Calculated properties

Crystal	Space group	System	Functional	Remark	Result
GaPtTi	P63/mmc, no. 194	-	DFT (PBEsol)	-	atomic volume 15 Å³/atom
Ba3BiO	Pm-3m, no. 221	-	r2SCAN+rVV10	-	shear modulus G 24 GPa; Young's modulus (Y) 62 GPa
Gd2O6W	P212121, no. 19	-	r2SCAN meta-GGA	-	shear modulus G 61 GPa; Young's modulus (Y) 161 GPa
CsBO2 (cesium metaborate)	R-3c, no. 167	(01-12) surface	r2SCAN+rVV10	-	valence band maximum below the vacuum level 4.1 eV
(10-14)-oriented Ba3Sb2Te6 surface	R-3c, no. 167	-	r2SCAN meta-GGA	-	surface formation energy 0.2 J/m²
KLi3Ba2Y2ZrO9	C2221	-	r2SCAN meta-GGA	-	compression modulus 93 GPa
Li2CaGd4Mg4Si4O16F8	I4122	-	HSE06 hybrid DFT	the magnetic order is undecided	net spin moment 0.0 μB/atom
K6Se10YZr4	R-3m, no. 166	-	r2SCAN+rVV10	-	exfoliation energy per unit area 34.6 meV/Å²; exfoliation energy E_exf (dispersion term omitted) 29.2 meV/Å²